rev-vdW-DF2 run on Mo_Si in TiSi(210) (Si/Ti-terminated, site depth 0.7 Å), b < c < a setting (remark: this method missed its lab check on pure metals) finished: substitution energy E_sub (Mo on the Si site, elemental solid reference states) = 2.45 eV, impurity segregation energy, E(this site) − E(same site type 5.0 Å deep) = -0.34 eV
HSE06 run on α-alumina, Zn-Zr pair (ZnAl–ZrAl), charge +1, spin 1/2, about C1 symmetry, nucleus: Al with 6 O at 1.85 to 2.02 Å, 2.02 Å from the atom with the most spin (remark: the isotropic part lacks core polarization) finished: isotropic ²⁷Al HFCC = -9.06 MHz, ²⁷Al dipolar hyperfine coupling b (A∥ = a_iso + 2b) = 0.80 MHz
PBEsol on r²SCAN+rVV10 geometries run on slab model of the orthorhombic Pca21 ZrO2 (111) surface (free-standing, 6 cation layers), polar axis c, with 1 × (OH⁻ added on the positive face and H⁺ added on the negative face), doped with 1 Si for Zr per 46 Å² cell, dopants in the outermost cation layer at the polarization's positive face (remark: not checked against measurements) finished: Si solution energy E_sol (α-cristobalite as source, monoclinic ZrO2 as by-product) = 0.564 eV per Si
PBEsol run on OH-terminated amorphous InGaZnO4 (6.9 OH nm⁻²), band of the O-H stretch of OH bonded to Ga (one mode per cell) at the reacting site before the step O-H* + SiMe3(NMe2) → O-SiMe3* + HNMe2, cell area 1.2 nm² (remark: one small patch, and a learned potential made the glass) finished: average bond length for the stretching mode = 0.971 Å
all-electron r²SCAN ΔSCF on r²SCAN+rVV10 geometries run on gaseous aluminium trichloride (AlCl3), Cl atom (bonded to Al; one of 3 alike), isolated gas-phase molecule (remark: its lab check passed, but lacked some of these elements) finished: Cl 2p3/2 binding energy minus that of Cl bonded to H in gaseous HCl = -0.93 eV
DD-PBE0 on HSE06 geometries run on diamond-cubic Ge (Fd-3m), As on Ge's site next to a vacancy of Ge, at the measured lattice, charge 0, spin 1/2, about Cs symmetry, nucleus: Ge with 4 Ge at 2.45 to 2.46 Å, 4.18 Å from the atom with the most spin (remark: probably depends on the cell's size; sensitive to the k-mesh) finished: spin density integrated over the atom's Voronoi cell = 0.029 electrons
r2SCAN run on disilicon dinitride oxide (#36), B-O pair (BSi–ON), charge state 0, C1 symmetry finished: d(B–O) at the defect = 1.384 Å, average distance between the defect O atom and 2 neighboring Si atoms = 1.644 Å, net integrated spin magnetization = 0 μB
r²SCAN+rVV10//rev-vdW-DF2 run on elementary step CH3CH2OH* → CH3CHOH* + H* on F-covered Ru(0001) with 11.8 preadsorbed F atoms per nm², surface cell area 1.02 nm² (remark: the same calculation in rev-vdW-DF2 missed its lab check on clean surfaces' barriers) finished: transition-state energy relative to the adsorbed reactant = 1.61 eV
RPBE//r²SCAN+rVV10 run on fluorinated monoclinic HfO2(-111) surface at a F coverage of 18.3 nm⁻², reaction Hf(OiPr)* + 3 F* → Hf vacancy + HfF3(OiPr)(g) at a top Hf atom (originally bonded to 6 F; already out on the surface, 6.3 Å from its lattice site), after surface restructuring, in a cell of 1.31 nm² (remark: not checked against measurements; a state may be metastable; the surface has many rebuilt forms, and lower ones may exist; the surface is metastable, as it has a lower form) finished: desorption energy of the volatile etch product = -0.22 eV
HSE06 (partly with r²SCAN force constants) + T-matrix and Boltzmann transport run on silicon, substitutional Br impurity (BrSi), 1 × 10²⁰ cm⁻³ defects in the +2 charge state, 1 unpaired electron each, excluding scattering by free carriers (remark: the same calculation in r2SCAN missed its lab check on dopants that give free carriers; leaves out scattering by the defect's spin or reorientation; from a small supercell, whose images affect the defect strongly; rough, as an atom is too loosely held to be harmonic) finished: κ_lat at 300 K with the defects modeled as pure mass disorder = 103 W m⁻¹ K⁻¹, lattice thermal conductivity at 300 K with defect scattering from force-constant changes only = 68.9 W m⁻¹ K⁻¹
r²SCAN molecular dynamics run on monolayer of MoS2, one impact of a neutral 25 eV Ne atom, incident along the normal, aimed at a point 0.1 Å from the highest Mo atom, on a line that passes 1.77 Å from S at the top and 1.80 Å from S at the top, slab at 0 K, depths below the host's highest atom, negative above it (remark: one trajectory, not a mean) finished: shortest projectile–atom distance in the 32.2 fs snapshot = 2.06 Å, shortest projectile–atom distance in the 40.3 fs snapshot = 2.61 Å, shortest projectile–atom distance in the 47.9 fs snapshot = 3.01 Å, shortest projectile–atom distance in the 55.2 fs snapshot = 3.36 Å
r2SCAN run on heavily Re-doped In2O3 (Ia-3) with 3.12% substitution on the In sublattice (9.5×10²⁰ cm⁻³), neutral dopant in a periodic supercell, site coordinated by 6 O, undoped r2SCAN lattice parameters, site symmetry -3, without SOC (remark: not checked against measurements) finished: Fermi velocity relative to that of the undoped band, corrected for supercell zone folding = 0.96, Fermi-surface spectral weight of the unfolded band = 96 %, Re contribution to the band at the Fermi level = 2.4 %, projection of the pristine host band onto the atom the dopant replaces, at the Fermi surface = 1.8 %
binary-encounter-Bethe (BEB) theory on G0W0 levels//ωB97X-D3(BJ) run on gaseous GaMe3(NHMe2), name: (dimethylamine)trimethylgallium (remark: this method missed its lab check) finished: peak electron-impact total ionization cross section (TICS) = 22.1 Å²
r²SCAN-D4//ωB97X-D3(BJ) run on vapor-phase ligand metathesis of W(CH3)6 with Si2H6 giving WH(CH3)5 and CH3SiH2SiH3 (remark: not checked against measurements) finished: singlet TS enthalpy relative to isolated reactants (T = 298 K) = 54.9 kJ/mol
rev-vdW-DF2//r²SCAN+rVV10 run on amorphous Si3N4 functionalized with NH2 (4.3/nm²) and NH (4.3/nm²), etch step (*N)2SiF2 + HF(g) + H2O(g) → (*N)SiF3 + *NH + H2O(g) (HF breaking the Si-N back bond, with H2O as the proton's relay; once the site has reacted with 1 HF), reacting Si: initial d(Si-F) = 1.59, 1.60 Å, d(Si-N) = 1.71, 1.73 Å, 1.71 Å bond broken, 1.16 nm² supercell (remark: not checked against measurements; its edge-sharing tetrahedra may be unusually reactive; one patch of a glass that a learned potential made; one site of one small amorphous model; the surface is metastable, as it has a lower form) finished: ΔE (separated reactants → separated products) = -0.77 eV, energy of the adsorbed products relative to the separated reactants = -1.20 eV
r2SCAN run on Ba-substituted Pbca HfO2 (antipolar orthorhombic), Ba/(all cations) = 6.25%, compensating O vacancy site fraction = 3.12%, on a (111) polar-phase template at -2% epitaxial strain, in its own energetically favored orientation, one Hf30Ba2O62 quasirandom configuration (remark: not checked against measurements) finished: shortest axis of the pseudocubic unit cell = 4.975 Å, length of the middle pseudocubic axis = 5.103 Å, max(apc, bpc, cpc) = 5.255 Å
r²SCAN with HSE06 band edges run on BN (F-43m), interstitial Ag (remark: a lower state may be missing; a charge may not be stable; a further charge may be stable) finished: maximum stable charge state = 3 e
r2SCAN run on quartz (silica) (#154), P-O pair (P_Si–O_i), M_tot = 1 μ_B at q = 0, M_tot = 0 μ_B at q = -1, metastable state at q = -1 (remark: this method missed its lab check) finished: acceptor level (0/-1) above Ev = 2.95 eV, acceptor level (0/-1) below Ec = 3.66 eV
optB88-vdW//rev-vdW-DF2 run on HI/θ-CuAl2(001) (Al termination, I precoverage 6.8 nm⁻²), surface cell area 1.46 nm² (remark: the same calculation in rev-vdW-DF2 missed its lab check on clean surfaces; an adsorbed state may be short-lived) finished: change in adsorbate binding energy from the clean surface (positive = weakened, negative = strengthened) = 0.05 eV
r²SCAN ΔSCF on HSE06 geometries run on a-Al2O3 on a-SiO2, O atom (bonded to 2 Si at 1.55 to 1.68 Å with an angle of 146°; 2.4 Å from the defect's centre; 6.4 Å into the amorphous SiO2 from the other interface) at an O vacancy (charge +2; 5.9 Å into the amorphous SiO2 from the interface) in a stack (remark: atoms' shifts narrowly missed their lab check; one small model of the interface; a final state kept from drawing electrons into an empty level; includes this model's interface dipole) finished: ΔEB(O 1s) referenced to the average line position inside the a-Al2O3 layer without the defect = 3.95 eV
r2SCAN run on interstitial H near the interface of Al2O3 on Ge(001), 0.5 Å into the amorphous Al2O3 from interface 2, the lower (001) face of Ge against Al2O3, bonded to 1 O at charge +1, bonded to 1 O at charge -1 (remark: one site in one model; shallow levels aren't counted) finished: q for all EF within the Ge band gap = 1 e
PBEsol on HSE06 geometries run on beta-gallium oxide (#12), Li-N pair (LiGa–NO), charge 0, spin 1/2, on the O site with 3 Ga at a mean 1.91 Å and the Ga site with 6 O at a mean 2.00 Å, about C1 symmetry, nucleus: Ga with 5 O at 1.94 to 2.03 Å and 1 N at 2.11 Å, 2.11 Å from the atom with the most spin finished: ⁶⁹Ga quadrupole coupling constant = 12.6 MHz, spin density integrated over the atom's Voronoi cell = -0.001 electrons
HSE06 run on ordered In0.5Al0.5P (#115), Mn substitutional on Al (MnAl) (remark: less sure for a partly filled d or f shell; this method missed its lab check) finished: acceptor level (0/-1) above Ev = 0.32 eV, acceptor level (0/-1) below Ec = 1.95 eV
ωB97M-V/SMD//B3LYP-D4 run on Si(OSiH3)3-OH + H2O Si-O bond-cleavage step in water with CH3COOH help, on a cluster model of SiO2, plus 3 explicit H2O, etchant conc. 1 M, proceeding associatively on a path other than the lowest found (remark: this method missed its lab check) finished: Δ‡G at 25 °C (greatest increase from the reactants or any preceding local minimum) = 76.4 kJ/mol
HSE06 run on monoclinic zirconia, Os substitutional on Zr (OsZr), charge +3, spin 1/2, about C1 symmetry, nucleus: Zr with 7 O at 2.04 to 2.30 Å, 3.48 Å from the atom with the most spin (remark: not checked against measurements) finished: ⁹¹Zr nuclear quadrupole coupling constant (NQCC) = -36.5 MHz, EFG asymmetry parameter η = 0.67
LC-ωPBE-D3(BJ)/SMD//B3LYP-D4 run on the aqueous cleavage of the Hf-O bond of Hf(OH)3-OHf(OH)3 (a cluster model of HfO2) by HF2⁻, 6 further explicit waters, etchant at 1 mol/L, a path on which the metal first binds the new group (remark: this method missed its lab check; the change with temperature is unreliable; the metal has fewer neighbors than in many solids, so may react far more easily than its film; the metal may hold too few waters; ωB97M-V's barriers on metals are below measured ones; forms with a further bridge, which can be much lower, were left out) finished: log10(k_Eyring/s⁻¹) per bond at 80 °C with 1 mol/L etchant = 4.3
transition-state theory on RPBE with r²SCAN+rVV10's prefactor run on single Al adatom at a B-type step on Al(111) with Ni in every other edge site (remark: the same calculation in r2SCAN+rVV10 missed its lab check on barriers; the adatom is metastable, as it's lower once it enters or rearranges the surface; probably depends on the cell's size; the clean slab's structure differs between functionals; the added element's arrangement is assumed) finished: push-out rate per path for descending the step at 25 °C = 8.2e+09 s⁻¹, push-out rate per path for descending the step at 100 °C = 2.8e+10 s⁻¹, push-out rate per path for descending the step at 250 °C = 1.1e+11 s⁻¹
RPBE ΔSCF on r²SCAN+rVV10 geometries run on pristine Co(0001), Hf atom (bonded to 4 I, and to 3 Co of the surface) of intact adsorbed HfI4, surface coverage 1.19 nm⁻² (remark: its lab check passed, but had no case like this; its calibration, in a metal, may not carry over; about the mean of a spin-split line; less sure for a transition metal in a compound) finished: EB(Hf 4f7/2) (EF = 0, calibrated to one experimental line) = 15.36 eV
harmonic transition-state theory on optB88-vdW//rev-vdW-DF2 run on reaction AlH(CH3)2* → Al(CH3)2* + H* on Al-terminated γ-TiAl(110) precovered with 4.4 N(CH3)2 per nm², surface cell area 1.37 nm² (remark: the same calculation in rev-vdW-DF2 missed its lab check on clean surfaces' barriers; the layer rearranges into a higher form than its reference, and a lower one may exist) finished: 300 °C reverse rate constant per site at unit coverages, log10(k/s⁻¹) = 5.4, log10 γ (reaction probability per gas-phase collision with the surface, no blocking by the layer, 300 °C) = 0.0
LAK on r²SCAN geometries run on amorphous In-Ga-Zn oxide (In:Ga:Zn = 1:1:2), Ga atom (bonded to 4 O; 3.60 Å from the defect) at interstitial H (charge -1; as H on metal; nearest metals Zn at 1.6 Å, Ga at 1.8 Å, Zn at 2.9 Å, Ga at 3.0 Å and Ga at 3.3 Å) (remark: such values missed their lab check; a learned potential made the glass; usually not the lowest form at this charge; includes a lasting rearrangement of the glass) finished: ⁷¹Ga NMR quadrupolar coupling parameter C_Q = -11.3 MHz
DD-RSH-CAM run on ferroelectric LiTaO3 (R3c), Br on O's site finished: nearest-neighbour Br–Li distance, charge state 0 = 2.29 Å, Br displacement from the ideal lattice site, charge state 0 = 0.38 Å
r²SCAN+rVV10//rev-vdW-DF2 run on the reaction C6H6* → cyclo[CCHCHCHCHCH]* + H* on Ru/Si-terminated CsCl-type RuSi(110) precovered with 14.4 Si per nm², 0.97 nm² cell (remark: the same calculation in rev-vdW-DF2 missed its lab check on clean surfaces' barriers) finished: transition-state energy relative to the adsorbed reactant = 1.37 eV, transition-state energy referenced to the vapor-phase reactant = 0.84 eV